Tc replacing Al (Tc_{Al}) in aluminium nitride (AlN) (total spin moment of 4 μB in the 0 charge state and 5 μB in the -1 charge state, with a metastable structure in the 0 charge state) was studied in HISS + one-dimensional multiphonon theory with HSE06 coupling (remark: such values missed their lab check badly, and real capture can be far faster), where its direct NMP electron capture cross section, 300 K, charge state 0 equals 7.5e-22 cm².
Within DFT (r2SCAN), an O atom (bonded to 1 In and 2 Zn; 3.32 Å from the defect) at an O vacancy holding one H (charge -1; as H on metal; the missing O was bonded to 1 In and 2 Zn; nearest metals Zn at 1.6 Å, Zn at 1.8 Å, In at 1.8 Å, In at 2.8 Å and Zn at 2.8 Å) in a-In–Ga–Zn–O with cation ratio In:Ga:Zn = 1:1:4 (remark: such values missed their lab check; a learned potential made the glass; metals trap two of the electrons, and in HSE06 such forms are almost never as stable as charge +1; the sign means little, as η is near 1) is found to have a ¹⁷O quadrupolar coupling constant C_Q of -3.81 MHz and an asymmetry parameter η of the electric field gradient tensor of 0.91.
the dissociation of adsorbed CH3CH2I into CH3CHI* and H* on Ru(0001) bearing 1.3 2,3-dimethyl-1,3-butadiene per nm² (1.59 nm² cell, dmbd: 2,3-dimethylbutadiene) was studied in rev-vdW-DF2 (remark: this method missed its lab check on clean surfaces' barriers; only an estimate, as no saddle converged; the clean surface's cell may differ in width; the clean surface's value is doubtful; further bonds break past the saddle; the top lies below the separated reactants or products), where its ΔETS relative to the clean surface (gas-phase reference for both) equals 0.65 eV.
the reaction TaCp2* + H* → Ta(Cp)* + CpH* on N-terminated ε-TaN(10-11) was studied in RPBE//rev-vdW-DF2 (remark: this method puts whole depositions too far uphill), where its energy change of the surface reaction, each species adsorbed on its own equals 0.22 eV.